First-principles data

At the DFT (r2SCAN) level, LiTaO3 in R3c (LiNbO3 prototype, uniaxial deformation normal to the (0001) plane, zero transverse strain) (remark: past the first instability in r2SCAN) shows a volumetric strain at a tensile strain of 12% of 12.0 %, a volumetric strain at a tensile strain of 15% of 15.0 %, a volumetric strain at a tensile strain of 16.8% of 16.8 %, a volumetric strain at a tensile strain of 17.5% of 17.5 %, a volumetric strain at a tensile strain of 18% of 18.0 % and a volumetric strain at a tensile strain of 18.4% of 18.4 %.
According to rev-vdW-DF2//r²SCAN+rVV10, atomic Br adsorbed on hydroxylated monoclinic HfO2(-111), with 2.3 terminal OH and 2.3 bridging OH per nm² (θ = 0.76 nm⁻²) (remark: not checked against measurements) has an adsorption energy (negative if bound) of -1.01 eV and an adsorption energy relative to ½ Br2 of 0.23 eV.